First-principles data

Q: What does DFT (PBEsol) give for VMoB2 in Pmc2_1, orthorhombic?
A: The bulk elastic modulus is 310 GPa.

Q: What does r2SCAN meta-GGA give for a neutral Se vacancy defect (Vac_Se) (site 1 of 2) in Y2Se3 in C2/m, monoclinic (30-site supercell) (remark: doubtful: the moment doesn't fit the electron count, so bands are partly filled on this k-mesh)?
A: The total magnetization of the cell is 1.015 μB and the maximum site-projected spin moment is 0.073 μB.

Task: estimate the DFT (PBEsol) result for the (110) surface of L21 MnRu2Sn (4.3 Å slab) (remark: not the ground state).
Answer: density of states N(E) averaged over approximately EF ± 0.2 eV 0.992 states/eV per atom and maximum site-projected spin moment 2.960 μB

Q: What does r2SCAN meta-GGA give for the (100) surface of Hf4ZrC2N3 in C2/m, monoclinic (9.3 Å slab)?
A: The density of states N(E) averaged over approximately EF ± 0.2 eV is 0.316 states/eV per atom.